[GGA-PBE] willemite-II Si₃N₄ (remark: doubtful: it includes the strain energy of another functional's geometry): energy relative to the P63/m structure = 97.08 meV/atom
[SevenNet-0 (machine-learned potential)] γ-Ge₃N₄ [Fd3̄m]: energy relative to the P63/m structure = 109.7 meV/atom